AgCuTiCl6 in R3, rhombohedral by HSE -> calculated band gap 1.95 eV
CaMoF6 in P21/c by r2SCAN+U -> calculated band gap 2.01 eV